- the aqueous equilibrium [Ni(H2O)6]²⁺ + CH3S⁻ ⇌ [Ni(CH3S)(H2O)5]⁺ + H2O, ligand, in any protonation state: methanethiolate: ωB97M-V/SMD//B3LYP-D4 with no outer waters (remark: this method missed its lab check; the method's mean absolute error on like measurements is 8.1 log units) log K for binding at 25 °C 13.3, standard-state reaction Gibbs free energy (25 °C) -76.0 kJ mol⁻¹
- aqueous-phase ligand exchange [Ru(H2O)6]²⁺ + C6H4N3⁻ → [Ru(C6H4N3)(H2O)5]⁺ + H2O, ligand, in any protonation state: benzotriazole: r²SCAN-D4/SMD//B3LYP-D4 with 12 explicit outer waters (remark: the same calculation in ωB97M-V/SMD missed its lab check; the method's mean absolute error on like measurements is 1.9 log units; a structure keeps a stray imaginary mode) log K for binding at 25 °C 17.3
- complexation equilibrium [Zn(H2O)6]²⁺ + C2H4NO2⁻ ⇌ [Zn(C2H4NO2)(H2O)4]⁺ + 2 H2O in water, ligand, in any protonation state: glycinate: ωB97M-V/SMD//B3LYP-D4 with 12 explicit outer waters plus a DLPNO-CCSD(T) correction found without them (remark: the same calculation in ωB97M-V/SMD missed its lab check; the method's mean absolute error on like measurements is 2.3 log units) log K for binding at 25 °C 8.6
- aqueous-phase reaction [Sn(H2O)5]²⁺ + NH2OH → [Sn(NH2OH)(H2O)5]²⁺, ligand, in any protonation state: hydroxylamine: r²SCAN-D4/SMD//B3LYP-D4 with no outer waters (remark: the same calculation in ωB97M-V/SMD missed its lab check; the method's mean absolute error on like measurements is 8.8 log units) log K for binding at 25 °C 4.5
- aqueous equilibrium [Sc(H2O)7]³⁺ + F⁻ ⇌ [ScF(H2O)5]²⁺ + 2 H2O: DLPNO-CCSD(T)/CBS//B3LYP-D4 plus ωB97M-V/SMD solvation with no outer waters (remark: the same calculation in ωB97M-V/SMD missed its lab check; the method's mean absolute error on like measurements is 9.5 log units) log K for binding at 25 °C 27.5
- complexation equilibrium [Cu(H2O)6]²⁺ + HO2⁻ ⇌ [Cu(HO2)(H2O)4]⁺ + 2 H2O in water, ligand, in any protonation state: peroxide: r²SCAN-D4/SMD//B3LYP-D4 with no outer waters (remark: the same calculation in ωB97M-V/SMD missed its lab check; the method's mean absolute error on like measurements is 8.8 log units) log K for binding at 25 °C 20.6
- [Cu(H2O)6]²⁺ + C3H2O4²⁻ = [Cu(C3H2O4)(H2O)3] + 3 H2O (aqueous), ligand, in any protonation state: malonate: ωB97M-V/C-PCM//B3LYP-D4 with no outer waters (remark: the same calculation in ωB97M-V/SMD missed its lab check) log K for binding at 25 °C 25.6
- complexation reaction [MoF5(H2O)] + F⁻ ⇌ [MoF6]⁻ + H2O in aqueous solution: ωB97M-V/C-PCM//B3LYP-D4 with no outer waters (remark: the same calculation in ωB97M-V/SMD missed its lab check) log K for binding at 25 °C 26.7
- the aqueous equilibrium [Sn(H2O)5]²⁺ + C5H7O2⁻ ⇌ [Sn(C5H7O2)(H2O)2]⁺ + 3 H2O, ligand, in any protonation state: acetylacetonate: PBE0-D3(BJ)/SMD//B3LYP-D4 with no outer waters (remark: the same calculation in ωB97M-V/SMD missed its lab check; the method's mean absolute error on like measurements is 8.8 log units) log K for binding at 25 °C 20.9
- the aqueous equilibrium [AgCl(H2O)3] + Cl⁻ ⇌ [AgCl2]⁻ + 3 H2O: PBE0-D3(BJ)/SMD//B3LYP-D4 with 12 explicit outer waters (remark: the same calculation in ωB97M-V/SMD missed its lab check; the method's mean absolute error on like measurements is 2.2 log units) log K for binding at 25 °C 3.6
- complexation reaction [ZrCl4(H2O)2] + Cl⁻ ⇌ [ZrCl5(H2O)]⁻ + H2O in aqueous solution: r²SCAN-D4/SMD//B3LYP-D4 with 12 explicit outer waters (remark: the same calculation in ωB97M-V/SMD missed its lab check; the method's mean absolute error on like measurements is 1.9 log units) log K for binding at 25 °C -1.7
- displacement of 4 H2O from aqueous [Bi(H2O)8]³⁺ by one C2H4NO2⁻ anion to form [Bi(C2H5NO2)(OH)(H2O)3]²⁺, ligand, in any protonation state: glycinate: PBE0-D3(BJ)/SMD//B3LYP-D4 with 12 explicit outer waters (remark: the same calculation in ωB97M-V/SMD missed its lab check; the method's mean absolute error on like measurements is 2.2 log units) log K for binding at 25 °C 11.3